[LAK on r²SCAN geometries] amorphous InGaZnO4 (cooled at 270 K/ps), O atom (bonded to 1 In, 1 Ga and 1 Zn; 2.39 Å from the defect) at interstitial H (charge -1; as H on metal; nearest metals Ga at 1.7 Å, Ga at 1.8 Å, Ga at 2.5 Å, In at 2.8 Å and Ga at 3.2 Å) (remark: such values missed their lab check; a learned potential made the glass; usually not the lowest form at this charge; includes a lasting rearrangement of the glass): ¹⁷O quadrupole coupling constant (C_Q) = 4.15 MHz
[transition-state theory on r²SCAN+rVV10] methylated amorphous SiO₂ as a model for SiOCH, with 2.8 Si–CH₃ nm⁻² and 1.4 OH nm⁻², bis(acetylacetonato)dicarbonylruthenium adsorbed on a full inhibitor layer of bis(dimethylamino)dimethylsilane (bound by SiMe2(NMe2)2 + H* → SiC4H12N* + C2H7N; 0.7 per nm²), 1.45 nm² slab cell, gas phase at 10 Pa (remark: not checked against measurements; one patch of a glass that a learned potential made; the slab may have a lower form; with estimated vibrations): log10(equilibrium coverage) of the molecularly adsorbed species at 250 °C, as a fraction of sites and with reactions neglected = -7.9
[r²SCAN+rVV10//rev-vdW-DF2] reaction Ru(C2H5)Cp(CO)2* + H* → RuCp(CO)2* + C2H6* on Ru(0001) (remark: the same calculation in rev-vdW-DF2 missed its lab check): Ea relative to separately adsorbed reactants = 1.27 eV
[r²SCAN+rVV10] silicon (111) surface with one Si–H bond per top-layer atom, reaction Si-H* + AlCl3 → Si-AlCl2* + HCl (ligand exchange on a hydrogen-ended surface), simulation box cross-sectional area: 1.15 nm2 (remark: not checked against measurements): activation energy from the adsorbed state = 1.54 eV, transition-state energy relative to the separated reactants = 0.90 eV, reverse barrier from the adsorbed products = 0.43 eV, overall barrier for reaction and desorption, taken as the largest uphill energy difference from any earlier to any later state = 1.63 eV
[PBEsol on r²SCAN+rVV10 geometries] freestanding (010)-oriented HfO₂ thin film 6 cation layers thick, cut from the ferroelectric orthorhombic Pca2_1 phase, polar c axis, 1 NH substituting for O per face in a 26 Å² surface cell (remark: not checked against measurements; sensitive to the arrangement of H): magnitude of the vacuum potential step across the slab = 0.00 eV
[transition-state theory on rev-vdW-DF2//r²SCAN+rVV10] amorphous Si₃N₄, surface groups: 4.3 NH₂/nm² + 4.3 NH/nm², reaction N-H* + Hf(NMe2)4 → N-Hf(NMe2)3* + HNMe2 (Hf(NMe2)4 = tetrakis(dimethylamido)hafnium) at a full inhibitor layer of butanoic acid (bound by nPrCOOH + NH2* → C4H7O2* + NH3; 4.3 per nm²), 1.16 nm² slab cell, gas phase at 10 Pa (remark: not checked against measurements; from a constrained structure, not a true saddle; its edge-sharing tetrahedra may be unusually reactive; one patch of a glass that a learned potential made; the final products' energy is unknown; the slab has a lower form; with estimated vibrations): log10 of the net rate per site in s⁻¹ at 150 °C, for this reaction in the absence of competing ones = -61.0, log10 of the net rate per site in s⁻¹ at 250 °C, for this reaction in the absence of competing ones = -50.6, log10 of the net rate per site in s⁻¹ at 350 °C, for this reaction in the absence of competing ones = -43.6